First-principles data

According to DFT-PBE, Sc3In2N5 (space group C2/m) (+1% uniaxial strain along [001]) (remark: doubtful: the differences between the cells may be largely numerical noise or rounding) has a conduction-band effective mass of 0.52 mₑ.
According to DFT-PBE, monoclinic ZrO2 (space group No. 14) (-3% (001) biaxial strain) has a conduction-band effective mass of 2.12 mₑ.
At the DFT (LDA) level, hexagonal NbBiC2 (space group No. 186) shows a conduction-band effective mass of 0.45 mₑ.
At the DFT (LDA) level, monoclinic TiSi3O8 (space group No. 12) (remark: doubtful) shows a conduction-band effective mass of 2.32 mₑ.
According to GLLB-SC, GeSiO4 (space group Cmmm) (+1% uniaxial strain along [100]) has a conduction-band effective mass of 0.40 mₑ.
According to PW91, orthorhombic Ga6NP5 (space group No. 21) has a conduction-band effective mass of 0.10 mₑ.
As measured, Si3N4 (amorphous) has an electron mass of 0.5 m_e (film, approximate value). According to PBE+D4, cubic Si3N4 has a conduction-band effective mass of 0.39 mₑ.
According to DFT-PBE, antifluorite Li2O has a conduction-band effective mass of 0.52 mₑ.